{"formula": "TaN(100) (cubic, clean, distorted)", "case": "F atom (bonded to Ta of the surface; one of 2 alike) of reacted CF2 (split into C (on N and Ta) and 2 × F (on Ta)), adsorption density 0.65 nm⁻²", "xc": "r2SCAN+rVV10", "remark": "the thin slab distorts; the surface is metastable, as it has a lower form; other products may be lower", "bond length F-Ta (to the surface) [Å]": 1.91, "height above the adsorbate-free surface's top heavy atom [Å]": 1.4}